Simulation summary

Fe₃As(10-10) slab (P6₃/mmc, No. 194), 8.7 Å thick layer
functional: PET-OMat-S (machine-learned potential)
γ_surf: 0.94 J/m2